First-principles data

## SiO2(101) (α-cristobalite, 4.9 single silanols/nm²), band of the bend of OH bonded to Si (the lower in wavenumber of 2 such; one mode per cell) at the reacting site after the step O-HfCl3* + iPrOH → O-HfCl2(OiPr)* + HCl (earlier: HfCl4 binds at O-H and loses Cl as HCl), A_cell = 1.6 nm²
rev-vdW-DF2 results
remark: such values missed their lab check in r2SCAN+rVV10; the product may have lower forms
ν̃_harm: 861 cm⁻¹